{"compound": "Mo2 W1", "space_group": "#12", "system": "(010) surface, 8.9 Å film", "method": "SevenNet-l3i5 (machine-learned potential)", "E_surf [J/m²]": 2.83}
{"compound": "Cu1 O2 Ti1", "space_group": "#166", "system": "(11-20) surface, 4.4 Å film", "method": "GGA-PBEsol", "E_surf [J/m²]": 1.18}
{"compound": "α-ZrSi", "space_group": "Pnma", "system": "(001) surface, 7.9 Å film", "method": "LDA", "remark": "doubtful: it includes the strain energy of another functional's geometry", "E_surf [J/m²]": 2.62}
{"compound": "rocksalt TiN", "space_group": "#225", "system": "(110) surface, 10.5 Å film", "method": "WC", "remark": "doubtful: it includes the strain energy of another functional's geometry", "E_surf [J/m²]": 3.08}
{"compound": "Au3 Cu1", "space_group": "#221", "system": "(111) surface, 6.9 Å film", "method": "MACE-MPA-0 (machine-learned potential)", "E_surf [J/m²]": 0.73}
{"compound": "alpha-quartz SiO2", "space_group": "P3221", "system": "(0001) surface, 7.3 Å film", "method": "WC", "remark": "doubtful: it includes the strain energy of another functional's geometry", "E_surf [J/m²]": 2.33, "experimental value": "SiO2 (quartz, P3121): mean surface energy = 0.78 J/m² (powder)"}
{"compound": "zinc-blende CdS", "space_group": "F-43m", "system": "(110) surface, 6.2 Å film", "method": "PBE+D3", "remark": "doubtful: it includes the strain energy of another functional's geometry", "E_surf [J/m²]": 0.59}
{"compound": "cubic Mg2Ge", "system": "(111) surface, 14.7 Å film", "method": "SCAN", "remark": "doubtful: it includes the strain energy of another functional's geometry", "E_surf [J/m²]": 0.66}
{"compound": "w-AlN", "system": "(10-10) surface, 16.2 Å film", "method": "PET-OMAD-S (machine-learned potential)", "E_surf [J/m²]": 2.25}
{"compound": "Ge2 Lu1 Ni2", "space_group": "#139", "system": "(100) surface, 8.1 Å film", "method": "MACE-MPA-0 (machine-learned potential)", "E_surf [J/m²]": 1.29}
{"compound": "HfZr", "space_group": "P-6m2", "system": "(11-20) surface, 7.9 Å film", "method": "r²SCAN", "remark": "doubtful: it includes the strain energy of another functional's geometry", "E_surf [J/m²]": 1.87}
{"compound": "WGeSi", "space_group": "P4/mmm", "system": "(110) surface, 9.2 Å film", "method": "PET-OMat-S (machine-learned potential)", "E_surf [J/m²]": 1.71}